formula	symmetry	theory	cell volume per atom [Å³/atom]
SnCoU	P-62m	MACE-MPA-0 (machine-learned potential)	19.2
Ta3TiRu2Rh2Co4Al4	Fmm2	DFT-PBEsol	13.5
Co2Ni3	C2/m	DFT-r2SCAN	10.6
Si3Te4	C2/m	DFT-PBEsol	25.2